Sc3GeSe2 (Immm), uniaxial [100] strain of -3% / HSE06 hybrid DFT / electronic DOS in a window of about ±0.2 eV centered on the Fermi energy 0.258 states/eV per atom / strain energy 7.724 meV/atom / tension-positive uniaxial stress -3.970 GPa
Al5Sb3As2 (Cm), +2.25% biaxial strain in the (001) plane, other dimensions held / HSE06 hybrid DFT / average nearest-neighbor distance 2.582 Å / shortest Al–neighbor distance in the first coordination shell 2.496 Å / d_max from Al to its first coordination shell 2.707 Å